Q: What does PBEsol ΔSCF on r2SCAN geometries give for an oxygen interstitial complexed with a hydrogen interstitial defect (Oᵢ–Hᵢ) in β-Ga₂O₃ (C2/m, #12) (charge +1, on the O site with 3 Ga at 1.84 to 1.94 Å, atom: Ga with 4 O at 1.81 to 1.95 Å, 2.2 Å from the defect) (remark: such values missed their lab check, which had only other elements)?
A: The Ga 2p BE shift referenced to the same crystallographic site in the pristine host is 0.69 eV and the Ga 2p binding energy minus its site-averaged value in the defect-free lattice is 0.76 eV.

Q: What does HSE06 ΔSCF on r2SCAN geometries give for a Ga atom (neighbours O at 1.80, 1.81, 1.86 and 1.93 Å; nearest metal Ga at 2.98 Å) in amorphous phase of In-Ga-Zn-O with 1:4:1 cation stoichiometry (quenched structure 2, no defects) (remark: not checked against measurements; a learned potential made the glass)?
A: The Ga 2p core-level binding energy shift relative to the Ga average in the defect-free film is 0.02 eV.

Q: What does PBEsol ΔSCF on r2SCAN geometries give for W on Ga's site in InGaZnO4 (P2/m) (Ga and Zn ordered in rows, charge +3, atom: Ga with 4 O at 1.83 to 1.93 Å, 3.3 Å from the defect) (remark: such values missed their lab check, which had only other elements)?
A: The Ga 2p core-level shift relative to the perfect crystal is 1.22 eV.

Task: estimate the HSE06 ΔSCF on r2SCAN geometries result for a Ga atom (neighbours O at 1.83, 1.87 and 1.90 Å; H at 1.55 Å; nearest metal Ga at 3.16 Å; 1.55 Å from the defect) at an O vacancy holding two H (charge 0; as two H on metals; the missing O was bonded to 1 In, 2 Ga and 1 Zn; nearest metals Ga at 1.8 Å, Ga at 2.1 Å, In at 2.1 Å, Zn at 2.6 Å and Zn at 3.6 Å) in amorphous phase of In-Ga-Zn-O with 1:2:1 cation stoichiometry (remark: not checked against measurements; a learned potential made the glass).
Answer: Ga 2p core-level binding energy shift relative to the Ga average in the defect-free film -0.44 eV

Q: What does PBEsol ΔSCF on r2SCAN geometries give for N on As's site next to a vacancy of As in zinc-blende GaAs (F-43m) (charge +1, atom: Ga with 1 N at 1.97 Å and 2 As at 2.45 Å, 2.0 Å from the defect) (remark: such values missed their lab check, which had only other elements; one k-point can split like atoms by about 0.3 eV; less sure, as charge may have moved towards the hole)?
A: The Ga 2p core-level shift relative to the perfect crystal is 0.93 eV.

Task: estimate the r2SCAN ΔSCF result for a Ga atom (with a share of the trapped electrons; neighbours O at 1.85, 1.86 and 1.87 Å; nearest metal In at 2.48 Å; 4.38 Å from the defect) at interstitial H (charge -1; as a hydroxyl; nearest metals Ga at 2.3 Å, Ga at 2.4 Å, In at 2.6 Å, Ga at 2.8 Å and Ga at 3.0 Å) in amorphous ternary oxide containing indium and gallium in a mole ratio of 1 to 5 (remark: not checked against measurements; a learned potential made the glass; metals trap two of the electrons, and in HSE06 such forms are almost never as stable as charge +1; without the cell's charged background, about 0.2 eV higher per unit of positive charge).
Answer: Ga 2p core-level binding energy shift relative to the Ga average in the defect-free film -0.64 eV

Q: What does r2SCAN ΔSCF give for a Ga atom (neighbours O at 1.84, 1.85, 1.89, 1.95 and 2.28 Å; nearest metal Ga at 2.90 Å; 2.37 Å from the defect) at interstitial H (charge +1; as a hydroxyl; nearest metals Ga at 2.4 Å, Zn at 2.5 Å, Zn at 2.5 Å, Ga at 2.7 Å and Ga at 2.8 Å) in amorphous Ga-Zn oxide (Ga:Zn = 2:1) (remark: not checked against measurements; a learned potential made the glass; without the cell's charged background, about 0.2 eV higher per unit of positive charge)?
A: The Ga 2p core-level binding energy shift relative to the Ga average in the defect-free film is 0.67 eV.

Q: What does r2SCAN ΔSCF give for a Ga atom (with a share of the trapped electrons; neighbours O at 1.82, 1.91, 2.02 and 2.03 Å; nearest metal In at 2.85 Å; 1.67 Å from the defect) at an O vacancy (charge 0; the missing O was bonded to 1 In, 1 Ga and 2 Zn; nearest metals Ga at 1.7 Å, In at 1.8 Å, Zn at 1.9 Å, Zn at 2.8 Å and Zn at 2.9 Å) in amorphous In-Ga-Zn oxide (In:Ga:Zn = 5:1:6) (remark: not checked against measurements; a learned potential made the glass)?
A: The Ga 2p core-level binding energy shift relative to the Ga average in the defect-free film is -0.38 eV.

Q: What does LAK ΔSCF on r2SCAN geometries give for a Ga atom (neighbours O at 1.87, 1.92, 1.93, 1.93 and 2.00 Å; nearest metal In at 2.96 Å) in amorphous phase of In-Ga-Zn-O with 4:1:1 cation stoichiometry (quenched structure 3, no defects) (remark: not checked against measurements; a learned potential made the glass)?
A: The Ga 2p core-level binding energy shift relative to the Ga average in the defect-free film is -0.09 eV.

Task: estimate the LAK ΔSCF on r2SCAN geometries result for a Ga atom (neighbours O at 1.85, 1.87, 1.94, 1.98 and 1.98 Å; nearest metal Ga at 2.81 Å; 2.54 Å from the defect) at interstitial H (charge +1; as a hydroxyl; nearest metals Ga at 2.3 Å, Ga at 2.5 Å, Zn at 2.7 Å, Ga at 3.3 Å and In at 3.3 Å) in amorphous phase of In-Ga-Zn-O with 2:1:2 cation stoichiometry (remark: not checked against measurements; a learned potential made the glass; includes a lasting rearrangement of the glass; without the cell's charged background, about 0.2 eV higher per unit of positive charge).
Answer: Ga 2p core-level binding energy shift relative to the Ga average in the defect-free film 0.02 eV

Q: What does LAK ΔSCF on r2SCAN geometries give for the nearest metal to an H on metal at an O vacancy holding one H (charge +1) in amorphous ternary oxide containing indium and gallium in a mole ratio of 3 to 1 (remark: not checked against measurements; a learned potential made the glass; without the cell's charged background, about 0.2 eV higher per unit of positive charge)?
A: The avg. ΔBE(Ga 2p) (7 Ga sites, vs. mean Ga BE of the defect-free film) is 0.24 eV, the min. ΔBE(Ga 2p) (7 Ga sites, vs. mean Ga BE of the defect-free film) is -0.13 eV and the Ga 2p chemical shift with respect to the average Ga 2p binding energy in the defect-free film, highest of 7 sites where that atom is gallium is 0.48 eV.

Q: What does r2SCAN ΔSCF give for a nitrogen interstitial complexed with a nitrogen interstitial (Nᵢ–Nᵢ) in wurtzite GaN (P6₃mc, #186) (charge +2, atom: Ga with 5 N at 1.85 to 2.39 Å and 2 Ga at 2.68 Å, 1.9 Å from the defect) (remark: such values missed their lab check, which had only other elements)?
A: The Ga 2p core-level shift relative to the perfect crystal is 1.36 eV, the initial-state Ga 2p binding-energy shift with respect to the pristine crystal is 1.49 eV and the screening contribution to the Ga 2p binding-energy shift with respect to the pristine crystal is -0.13 eV.